formula	space group	method	calculated band gap [eV]
Y2Pt2O7	Imma	HSE	3.1